Computed values

formula; symmetry; theory; real part of the dielectric constant at a wavelength of 633 nm; ε2 at 633 nm
TaCrB₄; P6/mmm, #191; r2SCAN; -6.0; 28